DFT results

At the r2SCAN on HSE06 geometries level, zirconium incorporated on the hafnium sublattice neighboring tantalum incorporated on the hafnium sublattice (ZrHf–TaHf) in monoclinic hafnium oxide (charge -1, spin 1, about C1 symmetry, nucleus: Hf with 7 O at 2.06 to 2.25 Å, 3.39 Å from the atom with the most spin) (remark: hardly checked against measurements for such a metal; the isotropic part lacks core polarization) shows an A_iso(¹⁷⁷Hf) of 7.60 MHz and a dipolar ¹⁷⁷Hf hyperfine coupling constant T (A∥ = a_iso + 2T) of -0.21 MHz.